Simulation summary

ordered InSb0.25As0.75 (P-43m), selenium substituting for antimony, 1/4 substitution; PBE (remark: doubtful: it includes the strain energy of another functional's geometry); substitution energy E_sub -0.54 eV